formula; system; functional; remark; per-cell infrared absorption intensity summed over x and y in the surface plane [km/mol]
α-cristobalite SiO2(101) with 4.9 single silanols per nm²; band of the bend of OH bonded to Hf and Si (one mode per cell) at the reacting site after the step Hf-O-H* + ZnEt2 → Hf-O-ZnEt* + C2H6 (earlier: HfCl4 binds at O-H and loses Cl as HCl, then H2O replaces the grafted group's Cl with OH, releasing HCl (three times)), 1.6 nm² cell; GGA-PBEsol; "not checked against measurements; another conformer than in r2SCAN+rVV10; the product may have lower forms; rough, from few k-points"; 150